formula & system & method & remark & BE(F 1s) relative to E$_{vac}$ of the surface prior to adsorption (single-line experimental calibration) [eV] \\
\hline
surface-fluorinated ($\bar{1}$11)-oriented monoclinic HfO$_2$ (fluorine areal density 18.3 nm⁻²) & surface F atom (bonded to Hf, and to Al of the adsorbate; 0.5 Å below the adsorbate-free surface's top heavy atom) beside intact adsorbed AlMe2(OiPr), adsorbed at an areal density of 0.76/nm² & HSE06 ΔSCF on r2SCAN+rVV10 geometries & its lab check passed, but had no case like this; the surface is metastable, as it has a lower form; a bond of the surface opens & 692.98 \\